First-principles data

We ran r2SCAN on Au13In2 (P-1) and found that its formation energy is -0.04 eV per atom.
We ran r2SCAN on Sr2NpN3 (Cmc21) and found that its formation energy is -1.25 eV per atom.
When Tl2NiCl3F (Immm) is calculated with r²SCAN+U, the formation energy is -1.36 eV per atom.
When HSO3F (P212121) is calculated with r²SCAN+rVV10, the formation energy is -1.43 eV per atom.
We ran r²SCAN+rVV10 on BSF (Amm2) and found that its formation energy is -1.55 eV per atom.
We ran r2SCAN on Ti3MnAl3Ge2 (P-62m) and found that its formation energy is -0.43 eV per atom.
When Mg3AgGa4 (Immm) is calculated with r2SCAN, the formation energy is -0.07 eV per atom.
When Mg2PdSn (P4/mmm) is calculated with r2SCAN, the formation energy is -0.42 eV per atom.
We ran r²SCAN+rVV10 on KYbBi (P4/nmm) and found that its formation energy is -0.79 eV per atom.
We ran r²SCAN+U on Bi2MnF11 (C2/c) and found that its formation energy is -2.38 eV per atom.
When Pd5PbSi (P4/mmm) is calculated with r2SCAN, the formation energy is -0.50 eV per atom.
When YMnC2 (Amm2) is calculated with r2SCAN, the formation energy is -0.36 eV per atom.
We ran r2SCAN on Hf3Rh4Ag (R-3m) and found that its formation energy is -0.81 eV per atom.
When Sr2Pd4Zn3Ge (P-4m2) is calculated with r2SCAN, the formation energy is -0.61 eV per atom.
We ran r²SCAN+rVV10 on Pu(SO4)(TeO3) (P21/c) and found that its formation energy is -2.05 eV per atom.
We ran r2SCAN on Hf6NiRu5 (Immm) and found that its formation energy is -0.76 eV per atom.
We ran r2SCAN on Zr2IrSi (P21/m) and found that its formation energy is -0.94 eV per atom.
When RbSrIrCl6 (P312) is calculated with r²SCAN+rVV10, the formation energy is -1.76 eV per atom.
When Ac4Re6O19 (I23) is calculated with r2SCAN, the formation energy is -2.49 eV per atom.
We ran r²SCAN+U on Ag2Ni2TeO6 (C2/m) and found that its formation energy is -0.97 eV per atom.
We ran r2SCAN on Pd3Pt5 (R-3m) and found that its formation energy is -0.04 eV per atom.
We ran r2SCAN on LaZnAl3 (I4mm) and found that its formation energy is -0.47 eV per atom.
When La3Cu2Ga7 (R-3m) is calculated with r2SCAN, the formation energy is -0.56 eV per atom.
When La6RuBi2 (P-62m) is calculated with r²SCAN+rVV10, the formation energy is -0.68 eV per atom.
We ran r²SCAN+U on TiPO4 (Pnma) and found that its formation energy is -2.85 eV per atom.
When AgHg2RhF8 (P2/m) is calculated with r²SCAN+rVV10, the formation energy is -1.61 eV per atom.
When ScCuSn (P-62m) is calculated with r2SCAN, the formation energy is -0.52 eV per atom.
We ran r2SCAN on Ti3VZn2 (Cmmm) and found that its formation energy is -0.17 eV per atom.
When LiPrTiO4 (P4/nmm) is calculated with r2SCAN, the formation energy is -3.27 eV per atom.
When AcPdScTe3 (P21/m) is calculated with r²SCAN+rVV10, the formation energy is -1.43 eV per atom.
When RuPt4 (I4/m) is calculated with r2SCAN, the formation energy is 0.01 eV per atom.
When Sr2CrPuO6 (P-1) is calculated with r²SCAN+U, the formation energy is -3.02 eV per atom.